DFT results

## Au8 Pd1 in I4/mmm, #139
MACE-MPA-0 (machine-learned potential) results
elastic stiffness constant C44: 34.65 GPa
isotropic Poisson ratio (VRH): 0.414
longitudinal acoustic velocity (polycrystalline average): 3.138 km/s
aggregate shear-wave velocity V_S: 1.203 km/s
θ_D^el: 155.8 K

## Ir2 Pt7 in P-31m, #162
SevenNet-0 (machine-learned potential) results
elastic stiffness constant C44: 43.02 GPa
isotropic Poisson ratio (VRH): 0.413
longitudinal acoustic velocity (polycrystalline average): 3.926 km/s
aggregate shear-wave velocity V_S: 1.511 km/s
θ_D^el: 204.6 K

## I1 K1 Ni1 O6 in P312, #149
PET-OMAD-S (machine-learned potential) results
elastic stiffness constant C44: 14.54 GPa
isotropic Poisson ratio (VRH): 0.280
longitudinal acoustic velocity (polycrystalline average): 4.812 km/s
aggregate shear-wave velocity V_S: 2.660 km/s
θ_D^el: 360.5 K

## Ga4 Pd2 Sc3 in P-6, #174
PET-OMAD-S (machine-learned potential) results
elastic stiffness constant C44: 71.79 GPa
isotropic Poisson ratio (VRH): 0.316
longitudinal acoustic velocity (polycrystalline average): 4.793 km/s
aggregate shear-wave velocity V_S: 2.486 km/s
θ_D^el: 322.1 K

## CsTiI3 in P63/mmc
MACE-MPA-0 (machine-learned potential) results
elastic stiffness constant C44: 6.73 GPa
isotropic Poisson ratio (VRH): 0.303
longitudinal acoustic velocity (polycrystalline average): 2.293 km/s
aggregate shear-wave velocity V_S: 1.219 km/s
θ_D^el: 117.3 K

## Ag1 Hf1 V1 in P4/nmm, #129
PET-OMAD-S (machine-learned potential) results
elastic stiffness constant C44: 29.49 GPa
isotropic Poisson ratio (VRH): 0.383
longitudinal acoustic velocity (polycrystalline average): 4.011 km/s
aggregate shear-wave velocity V_S: 1.745 km/s
θ_D^el: 228.8 K

## C1 Lu2 in P-3m1, #164, lattice parameters set to Sc2C values
PBEsol results
elastic stiffness constant C44: -3.74 GPa

## Co9 In1 Sn2 in P4/mmm, #123
PET-OMat-S (machine-learned potential) results
elastic stiffness constant C44: 71.94 GPa
isotropic Poisson ratio (VRH): 0.364
longitudinal acoustic velocity (polycrystalline average): 4.685 km/s
aggregate shear-wave velocity V_S: 2.164 km/s
θ_D^el: 307.8 K

## B1 Cd1 Mg2 N3 in P63/mmc, #194
PET-OMAD-S (machine-learned potential) results
elastic stiffness constant C44: 12.79 GPa
isotropic Poisson ratio (VRH): 0.386
longitudinal acoustic velocity (polycrystalline average): 5.999 km/s
aggregate shear-wave velocity V_S: 2.586 km/s
θ_D^el: 364.7 K

## CoCu2Al3 in P4/mmm
SevenNet-0 (machine-learned potential) results
remark: doubtful: it relaxed to a cell whose proportions differ from the given one's by over 8%
elastic stiffness constant C44: 28.89 GPa
isotropic Poisson ratio (VRH): 0.405
longitudinal acoustic velocity (polycrystalline average): 5.154 km/s
aggregate shear-wave velocity V_S: 2.058 km/s
θ_D^el: 296.4 K

## Ge2 Ir2 Ru5 Si2 in P3m1, #156
PET-OMat-S (machine-learned potential) results
elastic stiffness constant C44: 31.86 GPa
isotropic Poisson ratio (VRH): 0.408
longitudinal acoustic velocity (polycrystalline average): 4.795 km/s
aggregate shear-wave velocity V_S: 1.888 km/s
θ_D^el: 258.7 K

## Cd3 Ni1 in Pm-3m, #221
LDA results
elastic stiffness constant C44: 50.90 GPa
isotropic Poisson ratio (VRH): 0.364
longitudinal acoustic velocity (polycrystalline average): 4.004 km/s
aggregate shear-wave velocity V_S: 1.851 km/s
θ_D^el: 244.9 K

## Ir5 Sb5 Ta4 in I-4, #82
MACE-MPA-0+D3(BJ) (machine-learned potential) results
elastic stiffness constant C44: 34.47 GPa
isotropic Poisson ratio (VRH): 0.416
longitudinal acoustic velocity (polycrystalline average): 4.098 km/s
aggregate shear-wave velocity V_S: 1.552 km/s
θ_D^el: 190.9 K

## Ba2Pb2Sb2O in I4/mmm
SevenNet-l3i5 (machine-learned potential) results
elastic stiffness constant C44: 10.20 GPa
isotropic Poisson ratio (VRH): 0.350
longitudinal acoustic velocity (polycrystalline average): 2.767 km/s
aggregate shear-wave velocity V_S: 1.328 km/s
θ_D^el: 140.3 K

## Fe7 Si1 in I4/mmm, #139
r2SCAN results
remark: doubtful
elastic stiffness constant C44: 107.8 GPa
orbital magnetic moment of the most magnetic element: 0.051 μB
isotropic Poisson ratio (VRH): 0.316
longitudinal acoustic velocity (polycrystalline average): 5.920 km/s
aggregate shear-wave velocity V_S: 3.073 km/s
θ_D^el: 453.2 K

## Bi1 Sb1 Ta2 Ti2 in I4mm, #107
PET-MAD-S 1.6 (machine-learned potential) results
elastic stiffness constant C44: 11.75 GPa
isotropic Poisson ratio (VRH): 0.387
longitudinal acoustic velocity (polycrystalline average): 3.420 km/s
aggregate shear-wave velocity V_S: 1.466 km/s
θ_D^el: 179.4 K